{"formula": "AlHf7N8", "sg": "P3m1, No. 156", "xc": "r²SCAN", "total magnetic moment per atom [μB per atom]": 0.00}
{"formula": "AcAl2N3", "sg": "Cmc21, No. 36", "xc": "r²SCAN", "total magnetic moment per atom [μB per atom]": 0.00}
{"formula": "CaCu3O4", "sg": "Pm-3n, No. 223", "xc": "r²SCANh", "total magnetic moment per atom [μB per atom]": 0.00}
{"formula": "Nb4MoC5", "sg": "R-3m, No. 166", "xc": "r²SCAN", "total magnetic moment per atom [μB per atom]": 0.00}
{"formula": "DyMg2Rh3", "sg": "P-3m1, No. 164", "xc": "r²SCAN", "remark": "4f moments left out", "total magnetic moment per atom [μB per atom]": 0.00}
{"formula": "CaY3Se4", "sg": "Pm-3m", "xc": "r²SCAN", "total magnetic moment per atom [μB per atom]": 0.00}
{"formula": "KGeTaO5", "sg": "Pna21, No. 33", "xc": "r²SCAN", "total magnetic moment per atom [μB per atom]": 0.00}
{"formula": "Rb4BeP2", "sg": "R-3m, No. 166", "xc": "r²SCAN+rVV10", "total magnetic moment per atom [μB per atom]": 0.00}
{"formula": "Li4ZrGa6Al9", "sg": "R-3m, No. 166", "xc": "r²SCAN", "total magnetic moment per atom [μB per atom]": 0.00}
{"formula": "LaAlO", "sg": "P4/nmm", "xc": "r²SCAN", "total magnetic moment per atom [μB per atom]": 0.00}
{"formula": "RbY2BiAl2Ti2O12", "sg": "Cm, No. 8", "xc": "r²SCAN", "total magnetic moment per atom [μB per atom]": 0.00}
{"formula": "MnTi2O5", "sg": "Cmcm, No. 63", "xc": "r²SCAN+U", "total magnetic moment per atom [μB per atom]": 0.00}